Simulation summary

the elementary step TaCl* → Ta* + Cl* on the Si-terminated TaSi2(10-12) surface bearing 5.2 pre-adsorbed Cl per nm² (1.53 nm² cell) was studied in rev-vdW-DF2 (remark: the barrier may be too high, as the path starts above the reactants' lowest state; the saddle has no imaginary mode on a rigid slab; the surface itself rearranges; the layer rearranges into a higher form than its reference, and a lower one may exist; the barrier may be too low, as DFT didn't follow the whole path), where its stretched Ta-Cl bond length in the TS geometry (bond breaking) equals 4.05 Å, its net Bader charge of the adsorbate at the transition state equals 0.04 e and its ZPVE correction to the forward barrier height equals -0.01 eV.